## second intermediate in the aqueous oxidation of the Si-Si bond of Si(SiH3)(OH)2-SiH3 (a cluster model of silicon) by H2O2, 2 further explicit waters, etchant at 1 mol/L, multistep oxidation; at this point: adduct
B3LYP-D4/C-PCM results
r(Si–Si_leaving): 2.356 Å

## first intermediate of Si-Si bond rupture in the silicon model cluster SiH(SiH3)2-SiH3 by HF2⁻ in water, 2 further explicit waters, etchant at 1 mol/L, associative path; at this point: adduct
B3LYP-D4/C-PCM results
r(Si–Si_leaving): 2.480 Å
internuclear separation R(Si–F) of the new bond: 1.901 Å
angle subtended at the central atom by the added group and the leaving group: 176 degrees

## the second transition state in the aqueous oxidation of the Si-Si bond of Si(OH)3-SiH2PH2 (a cluster model of phosphorus-doped silicon) by HO2⁻, 3 further explicit waters, etchant at 1 mol/L, multistep oxidation; at this point: Si-O forms, Si-Si breaks, O-O breaks and H transfer
B3LYP-D4/C-PCM results
r(Si–Si_leaving): 2.477 Å
modulus of the imaginary frequency ω_i: 466 cm^-1

## first transition state in the aqueous cleavage of the Si-Si bond of SiH(OH)-SiH2 in the ring SiH(OH)(SiH2)5 (a cluster model of amorphous silicon) by water, 3 further explicit waters, in pure water, direct path with no adduct; at this point: Si-O forms, Si-Si breaks and H transfer
B3LYP-D4/C-PCM results
r(Si–Si_leaving): 3.590 Å
modulus of the imaginary frequency ω_i: 39 cm^-1
Si···O distance for the bond being formed: 1.687 Å
angle of the bond being formed to the leaving-group bond: 171 degrees

## the third transition state in the aqueous cleavage of the Si-Si bond of SiF3-Si(SiH3)(GeH3)2 (a cluster model of SiGe) by HF2⁻, 3 further explicit waters, etchant at 1 mol/L, associative path; at this point: Si-Si breaks
B3LYP-D4/C-PCM results
remark: the vibrations don't confirm a saddle
r(Si–Si_leaving): 3.337 Å
modulus of the imaginary frequency ω_i: 21 cm^-1

## first intermediate in the aqueous cleavage of the Si-Si bond of SiF-Si at a corner of a ten-atom cage cut from silicon and capped with H, as on a (111) face (a cluster model of silicon) by acid hydrolysis with H3O⁺, 3 further explicit waters, etchant at 1 mol/L, associative path; at this point: adduct
B3LYP-D4/C-PCM results
r(Si–Si_leaving): 2.450 Å
internuclear separation R(Si–O) of the new bond: 1.885 Å
angle subtended at the central atom by the added group and the leaving group: 85 degrees

## intermediate in the aqueous oxidation of the Si-Si bond of SiH(NH2)2-SiH3 (a cluster model of silicon-rich nitride) by HO2⁻, 3 further explicit waters, etchant at 1 mol/L, multistep oxidation; at this point: adduct
B3LYP-D4/C-PCM results
r(Si–Si_leaving): 2.373 Å
internuclear separation R(Si–O) of the new bond: 1.904 Å
angle subtended at the central atom by the added group and the leaving group: 85 degrees

## first transition state in the aqueous cleavage of the Si-Si bond of SiH2-Si on an edge of a ten-atom cage cut from silicon and capped with H, as on a (100) face (a cluster model of silicon) by F⁻ with NH4⁺, 3 further explicit waters, etchant at 1 mol/L, its parts already together, associative path; at this point: Si-F forms
B3LYP-D4/C-PCM results
r(Si–Si_leaving): 2.350 Å
modulus of the imaginary frequency ω_i: 91 cm^-1
Si···F distance for the bond being formed: 2.113 Å
angle of the bond being formed to the leaving-group bond: 86 degrees

## first transition state in the aqueous cleavage of the Si-Si bond of SiH2(NH2)-SiH3 (a cluster model of silicon-rich nitride) by HF2⁻, 3 further explicit waters, etchant at 1 mol/L, associative path; at this point: Si-F forms
B3LYP-D4/C-PCM results
r(Si–Si_leaving): 2.340 Å
modulus of the imaginary frequency ω_i: 73 cm^-1
Si···F distance for the bond being formed: 2.837 Å
angle of the bond being formed to the leaving-group bond: 68 degrees

## third transition state in the aqueous cleavage of the Si-Si bond of SiH2(NH2)-SiH3 (a cluster model of silicon-rich nitride) by OH⁻, 3 further explicit waters, etchant at 1 mol/L, associative path; at this point: H transfer
B3LYP-D4/C-PCM results
r(Si–Si_leaving): 4.053 Å
modulus of the imaginary frequency ω_i: 1079 cm^-1

## TS2 of H2O2-mediated oxidation of the Si-Si bond in the Si(OH)3-SiH(SiH3)2 cluster (silicon model) in aqueous solution, 3 further explicit waters, etchant at 1 mol/L, multistep oxidation; at this point: H transfer
B3LYP-D4/C-PCM results
r(Si–Si_leaving): 2.368 Å
modulus of the imaginary frequency ω_i: 450 cm^-1

## second intermediate in the aqueous cleavage of the Si-Si bond of SiH2-SiH2 in the ring SiH2(SiH2)5 (a cluster model of amorphous silicon) by F⁻, 3 further explicit waters, etchant at 1 mol/L, associative path; at this point: with the bond broken and a new group on the center
B3LYP-D4/C-PCM results
r(Si–Si_leaving): 4.359 Å
internuclear separation R(Si–F) of the new bond: 1.676 Å
angle subtended at the central atom by the added group and the leaving group: 120 degrees